crystal  symmetry  case  method  remark  WF [eV]
tetragonal CoCu$_3$Al$_5$  I$\bar{4}$m2  (100) face, 6.0 Å thick film  HSE06  doubtful  4.28